Simulation summary

When Ti3Cu2Al (P4/mmm) is calculated with PBEsol, the C33 is 190.5 GPa, the C44 is 95.93 GPa, the ν (Hill average) is 0.319, the aggregate compressional wave velocity VP is 6.023 km/s, the aggregate shear-wave velocity VS is 3.106 km/s and the Debye temperature from elastic constants is 425.4 K.
We ran SevenNet-l3i5 (machine-learned potential) on LuCu6O8 (Fm-3m, cubic) (remark: without LO-TO splitting) and found that its maximum zone-center phonon frequency (no LO-TO splitting) is 511 cm-1.